Computed values

Q: What does r2SCAN+D3(BJ) give for MgAuGaSe3 [Cm] (remark: doubtful: it includes the strain energy of another functional's geometry)?
A: The heat of formation is -0.70 eV/atom.

Q: What does PET-MAD-S 1.6 (machine-learned potential) give for Ge2Sn2Si3C [Amm2]?
A: The heat of formation is 0.33 eV/atom.

Q: What does vdW-DF3-opt2 give for thiogallate-type CdAl2S4?
A: The heat of formation is -1.11 eV/atom.

Q: What does PET-MAD-S 1.6 (machine-learned potential) give for BaRaPb2F8 [P4/mmm]?
A: The heat of formation is -3.38 eV/atom.

Task: estimate the r2SCAN meta-GGA result for AlAsSiO [P4/nmm].
Answer: heat of formation -1.00 eV/atom

Q: What does vdW-DF3-opt1 give for Zn3PtSn8 [Pm-3m]?
A: The heat of formation is -0.03 eV/atom.

Q: What does HSE06 hybrid DFT give for LiTlZrF6 [P312]?
A: The heat of formation is -3.30 eV/atom.

Q: What does DFT (PBEsol) give for GaSnO3 [P-31m]?
A: The heat of formation is -1.63 eV/atom.

Q: What does r2SCAN meta-GGA give for Ga5N2AsSb2 [Cm]?
A: The heat of formation is -0.13 eV/atom.

Task: estimate the DFT (PBEsol) result for MgCdZnS3 [Imm2].
Answer: heat of formation -0.95 eV/atom

Q: What does SOGGA11 give for HfTiNbAu [P4mm]?
A: The heat of formation is -0.30 eV/atom.

Task: estimate the AM05 result for KMg4As3 [P4/mmm].
Answer: heat of formation -0.61 eV/atom

Task: estimate the r2SCAN meta-GGA result for TiPd2Cu [I4/mmm].
Answer: heat of formation -0.54 eV/atom

Q: What does DFT (PBEsol) give for SrTaF7 [P21/m]?
A: The heat of formation is -3.54 eV/atom.

Task: estimate the rev-vdW-DF2 result for Ge3S4Se2 [C2/m].
Answer: heat of formation -0.25 eV/atom

Task: estimate the DFT (PBEsol) result for RbK2LaCl6 [R3].
Answer: heat of formation -2.19 eV/atom

Q: What does PET-MAD-S 1.6 (machine-learned potential) give for Sc2RuIn [P4/mmm]?
A: The heat of formation is -0.67 eV/atom.

Q: What does DFT (PBEsol) give for Y2ZrP3 [I4/mmm]?
A: The heat of formation is -1.58 eV/atom.

Q: What does HSE06 hybrid DFT give for Ti4NiAg [Cmmm]?
A: The heat of formation is -0.09 eV/atom.

Task: estimate the r2SCAN meta-GGA result for TbCuP2 [I-4m2].
Answer: heat of formation -0.94 eV/atom

Task: estimate the SCAN+rVV10 result for Sc6Ga2C [Fm-3m].
Answer: heat of formation -0.61 eV/atom

Q: What does r2SCAN+rVV10 give for TaNbAsP [Cm]?
A: The heat of formation is -0.91 eV/atom.

Q: What does DFT-LDA give for Zr4S2Se5Te [P3m1] (remark: doubtful: it includes the strain energy of another functional's geometry)?
A: The heat of formation is -1.37 eV/atom.

Q: What does DFT-LDA give for V4GaGeC2 [P-6m2] (remark: doubtful: it includes the strain energy of another functional's geometry)?
A: The heat of formation is -0.58 eV/atom.

Task: estimate the PET-MAD-S 1.6 (machine-learned potential) result for Ag2PtF6 [R-3].
Answer: heat of formation -1.46 eV/atom

Q: What does PET-OMat-S (machine-learned potential) give for InAl3P3As [Pmm2]?
A: The heat of formation is -0.48 eV/atom.

Task: estimate the SevenNet-l3i5 (machine-learned potential) result for MgSn2Zn2O5 [R3m].
Answer: heat of formation -1.41 eV/atom

Q: What does r2SCAN meta-GGA give for CaZnN [P42/mmc]?
A: The heat of formation is -0.47 eV/atom.

Task: estimate the HSE06 hybrid DFT result for CsCdSb [P4/nmm].
Answer: heat of formation -0.48 eV/atom

Task: estimate the DFT (PBEsol) result for SnSi2Ge4C [Pm].
Answer: heat of formation 0.32 eV/atom

Q: What does DFT (PBEsol) give for TaNb2Al [P4/mmm]?
A: The heat of formation is -0.16 eV/atom.

Q: What does DFT (PBEsol) give for BeZn2Se3 [Imm2]?
A: The heat of formation is -0.70 eV/atom.